* TiSnS3Se in P3m1, No. 156: PET-OMat-S+D3(BJ) (machine-learned potential) lowest optical phonon frequency at Γ (imaginary shown as negative) 26.21 cm^-1
* scandium indium aluminum nitride (Sc2InAlN4) in R-3m, No. 166: PBEsol lowest optical phonon frequency at Γ (imaginary shown as negative) 118.0 cm^-1, mean electronic dielectric constant ε_∞ 8.498, n_avg (long-wavelength limit, mean over directions) 2.915, birefringence Δn (n_e − n_o) -0.033
* beta-H2NiO2: r2SCAN+rVV10 lowest optical phonon frequency at Γ (imaginary shown as negative) 332.3 cm^-1
* aluminium thiophosphate in I222, No. 23, (001)-plane biaxial strain: +2.4%, cell clamped out of plane: r2SCAN+D3(BJ) lowest optical phonon frequency at Γ (imaginary shown as negative) 66.89 cm^-1